Calculated properties

monoclinic As2Te3 by HSE06+D3(BJ) → calculated bandgap energy 0.51 eV; vs experiment: band gap = 1.0 eV (298 K)
Ga2InP3 in I-4m2 by HSE06 → mean atomic volume 22.0 Å3/atom